Simulation summary

Cs2Rb2OBr2 in I4/mmm, Cl substituting for O, 1 in 5 by DFT-HSE06 → energy of substitution -0.1 eV
Pd2In3 in P-3m1, Ta substituting for Pd, 1 in 12 by BEEF-vdW (remark: doubtful: it includes the strain energy of another functional's geometry) → energy of substitution 2.7 eV
CsCl-type CoSi in Pm-3m, Cd substituting for Co, 1 in 16 by r²SCAN+rVV10 → energy of substitution 5.6 eV
Hf5PtZn4 in P4/mmm, In substituting for Zn (next to 8 Hf, 1 Pt and 5 Zn), 1 in 16 by DFT-PBEsol → energy of substitution 0.5 eV
Mo1 Se7 Te1 W3 in Pm, #6, Se-site Cl (site 5 of 7), 1-in-28 replacement by SG4 (remark: doubtful: it includes the strain energy of another functional's geometry) → energy of substitution 1.3 eV
Al1 Cl6 Fr2 K1 in Fm-3m, #225, K-site Sr, 1-in-4 replacement by PET-MAD-S 1.6 (machine-learned potential) → energy of substitution 0.1 eV
As2 In3 P1 in Pm, #6, P-site S (site 1 of 2), 1-in-4 replacement by r²SCAN-L (remark: doubtful: it includes the strain energy of another functional's geometry) → energy of substitution -0.1 eV
In5 Mg1 Ni1 in P4/mmm, #123, Mg-site Ca, 1-in-4 replacement by DFT-HSE06 → energy of substitution -1.3 eV